Calculations on Cu3In2 [P-3m1] with r²SCAN yield an RMS Fermi velocity v_F,rms of 11.29 10⁵ m/s, an a-axis plasma frequency of 7.16 eV, a plasma energy along the b direction of 7.16 eV and a c-axis plasma frequency of 6.23 eV.

Calculations on YAgCr2O8 [I-4] with r2SCAN+U yield a volume per atom of 12.0 Å3/atom.